Simulation summary

compound	symmetry	case	theory	remark	formation enthalpy [eV]
Hf3S2Se3Te	Cm	neutral Te_S center (site 2 of 2), 27-atom cell, from the pure elements	optB88-vdW	doubtful: it includes the strain energy of another functional's geometry	1.53
Nb3C2	R-3c	neutral H_i center, 40-atom cell, C-rich	r2SCAN	-	-0.23
BaCaAu2As2	P-3m1	neutral Ca-on-Ba antisite, 24-atom cell, from the pure elements	rev-vdW-DF2	doubtful: it includes the strain energy of another functional's geometry	0.60
CdGa2O4	P-42m	neutral H interstitial, 28-atom cell, from the pure elements	MS-B86bl	doubtful: it includes the strain energy of another functional's geometry	0.53